First-principles data

reaction Rh(cod)* → Rh(cyclo[CH2CH2CHCHCH2CHCHCH])* + H* on Rh(111) precovered with 4.0 N per nm², 1.01 nm² cell, cod: 1,5-cyclooctadiene by harmonic transition-state theory on r²SCAN+rVV10//rev-vdW-DF2 (remark: the same calculation in rev-vdW-DF2 missed its lab check on clean surfaces' barriers; the barrier may be too low, as DFT didn't follow the whole path; the slab's lower magnetic state isn't used) -> log10 of the forward rate constant in s⁻¹ (200 °C) 2.4, log10 of the forward rate constant in s⁻¹ (300 °C) 4.3, log10 of the forward rate constant in s⁻¹ (400 °C) 5.6, log10 of the backward rate constant in s⁻¹ (300 °C, per site at unit coverages) 7.8
the reaction TaF5* + AlCl3* → AlCl3F* + TaF4* on Al-terminated Al3Ta(110) by harmonic transition-state theory on rev-vdW-DF2 (remark: this method missed its lab check on barriers) -> log10 of the forward rate constant in s⁻¹ (200 °C, per site at unit coverages) 9.6, log10 of the forward rate constant in s⁻¹ (300 °C, per site at unit coverages) 10.1, log10 of the forward rate constant in s⁻¹ (400 °C, per site at unit coverages) 10.5, log10 of the backward rate constant in s⁻¹ (300 °C, per site at unit coverages) 7.4
ring-opening reaction of cyclo[CCCHCHCH]* to adsorbed CHCHCHCC over Mo(111) by harmonic transition-state theory on rev-vdW-DF2 (remark: this method missed its lab check on barriers) -> log10 of the forward rate constant in s⁻¹ (200 °C) 4.4, log10 of the forward rate constant in s⁻¹ (300 °C) 6.0, log10 of the forward rate constant in s⁻¹ (400 °C) 7.1, log10 of the backward rate constant in s⁻¹ (300 °C) 3.1
surface decomposition of CH3CHCH* to CH3CHC* + H* on the Al termination of θ-CuAl2(001) by harmonic transition-state theory on r²SCAN+rVV10//rev-vdW-DF2 (remark: the same calculation in rev-vdW-DF2 missed its lab check on barriers) -> log10 of the forward rate constant in s⁻¹ (200 °C) 1.4, log10 of the forward rate constant in s⁻¹ (300 °C) 3.6, log10 of the forward rate constant in s⁻¹ (400 °C) 5.1, log10 of the backward rate constant in s⁻¹ (300 °C, per site at unit coverages) 8.8
reaction Ru(EtCp)(dmpd)* → Ru(CH3C(CH)CHC(CH2)CH3)(EtCp)* + H* on Ru(0001) precovered with 1.3 dmpd per nm², 1.59 nm² cell, dmpd: 2,4-dimethylpentadienyl by harmonic transition-state theory on RPBE//rev-vdW-DF2 (remark: may be too fast, as any rise to the separated fragments isn't counted; the reactant is unbound in this method, so this means little) -> log10 of the forward rate constant in s⁻¹ (200 °C) -4.4, log10 of the forward rate constant in s⁻¹ (300 °C) -1.4, log10 of the forward rate constant in s⁻¹ (400 °C) 0.6
the reaction Zr(N(CH3)2)3* → Zr(N(CH3)2)2* + N(CH3)2* on Si-terminated ZrSi2(021) (axes c < a < b) by harmonic transition-state theory on RPBE//rev-vdW-DF2 -> log10 of the forward rate constant in s⁻¹ (200 °C) 11.4, log10 of the forward rate constant in s⁻¹ (300 °C) 11.6, log10 of the forward rate constant in s⁻¹ (400 °C) 11.8, log10 of the backward rate constant in s⁻¹ (300 °C, per site at unit coverages) 6.5
the reaction MoF* → Mo* + F* on Mo/N-terminated β-Mo2N(001) by harmonic transition-state theory on RPBE//rev-vdW-DF2 -> log10 of the forward rate constant in s⁻¹ (200 °C) -1.3, log10 of the forward rate constant in s⁻¹ (300 °C) 1.1, log10 of the forward rate constant in s⁻¹ (400 °C) 2.8, log10 of the backward rate constant in s⁻¹ (300 °C, per site at unit coverages) 8.5
CH3CHC(O)CHCCC(ads) → CH2CHC(O)CHCCC(ads) + H(ads) on the Ir(211) surface by harmonic transition-state theory on RPBE//rev-vdW-DF2 -> log10 of the forward rate constant in s⁻¹ (200 °C) 5.7, log10 of the forward rate constant in s⁻¹ (300 °C) 6.9, log10 of the forward rate constant in s⁻¹ (400 °C) 7.8, log10 of the backward rate constant in s⁻¹ (300 °C, per site at unit coverages) 3.9
reaction Ni(Cp)* → Ni* + (Cp)* on Ni/Si-terminated NiSi(111) by harmonic transition-state theory on r²SCAN+rVV10//rev-vdW-DF2 (remark: the same calculation in rev-vdW-DF2 missed its lab check on barriers) -> log10 of the forward rate constant in s⁻¹ (200 °C) 1.3, log10 of the forward rate constant in s⁻¹ (300 °C) 3.3, log10 of the forward rate constant in s⁻¹ (400 °C) 4.7, log10 of the backward rate constant in s⁻¹ (300 °C, per site at unit coverages) 1.3
reaction cyclo[CH2CH2CH2CHCH2CH2CHCH]* → cod* + H* on Al/Ir-terminated IrAl(110), cod: 1,5-cyclooctadiene by harmonic transition-state theory on rev-vdW-DF2 (remark: this method missed its lab check on barriers; the barrier may be too low, as DFT didn't follow the whole path) -> log10 of the forward rate constant in s⁻¹ (200 °C) 7.1, log10 of the forward rate constant in s⁻¹ (300 °C) 8.2, log10 of the forward rate constant in s⁻¹ (400 °C) 8.9, log10 of the backward rate constant in s⁻¹ (300 °C, per site at unit coverages) 1.5
loss of SiI2 from adsorbed cyclo[CH(SiI2)CHCHCHCH] to give Cp(ads) and SiI2(ads) on C49-TiSi2(021) terminated by silicon (cell setting a < c < b) by harmonic transition-state theory on rev-vdW-DF2 (remark: this method missed its lab check on barriers) -> log10 of the forward rate constant in s⁻¹ (200 °C) 1.4, log10 of the forward rate constant in s⁻¹ (300 °C) 3.8, log10 of the forward rate constant in s⁻¹ (400 °C) 5.6
reaction Ti(N(CH3)2)2(NH)Cl* → Ti(N(CH3)2)2Cl* + NH* on N/Ti-terminated TiN(100) by harmonic transition-state theory on r²SCAN+rVV10//rev-vdW-DF2 (remark: the same calculation in rev-vdW-DF2 missed its lab check on barriers) -> log10 of the forward rate constant in s⁻¹ (200 °C) -16.3, log10 of the forward rate constant in s⁻¹ (300 °C) -11.0, log10 of the forward rate constant in s⁻¹ (400 °C) -7.3, log10 of the backward rate constant in s⁻¹ (300 °C, per site at unit coverages) 7.1
reaction H2* + Cl* → HCl* + H* on Al/Ni-terminated NiAl(110) precovered with 8.5 Cl per nm², surface cell area 0.94 nm² by harmonic transition-state theory on optB88-vdW//rev-vdW-DF2 (remark: the same calculation in rev-vdW-DF2 missed its lab check on clean surfaces' barriers; the barrier may be too high, as the path starts above the reactants' lowest state; the layer rearranges into a higher form than its reference, and a lower one may exist) -> log10 of the forward rate constant in s⁻¹ (200 °C, per site at unit coverages) -3.8, log10 of the forward rate constant in s⁻¹ (300 °C, per site at unit coverages) -1.5, log10 of the forward rate constant in s⁻¹ (400 °C, per site at unit coverages) 0.1, log10 of the backward rate constant in s⁻¹ (300 °C, per site at unit coverages) 3.7
the reaction SiF2(CH3)2* → SiF2CH3* + CH3* on W(110) by harmonic transition-state theory on rev-vdW-DF2 (remark: this method missed its lab check on barriers; the saddle is mainly another motion than the bond's breaking) -> log10 of the forward rate constant in s⁻¹ (200 °C) 5.1, log10 of the forward rate constant in s⁻¹ (300 °C) 6.1, log10 of the forward rate constant in s⁻¹ (400 °C) 6.9, log10 of the backward rate constant in s⁻¹ (300 °C, per site at unit coverages) -2.8, log10 of the reaction probability per collision from the gas (300 °C) -6.5
reaction TaH3(Cp)* → TaH3* + (Cp)* on Si-terminated TaSi2(10-12) by harmonic transition-state theory on rev-vdW-DF2 (remark: this method missed its lab check on barriers; the surface itself rearranges; a much lower path may exist; DFT didn't follow the whole path) -> log10 of the forward rate constant in s⁻¹ (200 °C) -13.4, log10 of the forward rate constant in s⁻¹ (300 °C) -8.9, log10 of the forward rate constant in s⁻¹ (400 °C) -5.7, log10 of the backward rate constant in s⁻¹ (300 °C, per site at unit coverages) 2.9
reaction SiF* + H* → HF* + Si* on Mo/Si-terminated tetragonal MoSi2(110) by harmonic transition-state theory on optB88-vdW//rev-vdW-DF2 (remark: the same calculation in rev-vdW-DF2 missed its lab check on barriers; a lower path, on which other bonds change too, may exist) -> log10 of the forward rate constant in s⁻¹ (200 °C, per site at unit coverages) -8.5, log10 of the forward rate constant in s⁻¹ (300 °C, per site at unit coverages) -4.8, log10 of the forward rate constant in s⁻¹ (400 °C, per site at unit coverages) -2.1, log10 of the backward rate constant in s⁻¹ (300 °C, per site at unit coverages) 5.3